First-principles data

According to DFT (r2SCAN), the (105) face of Al1 Co2 Fe2 (I4/mmm) has a work function φ of 4.85 eV.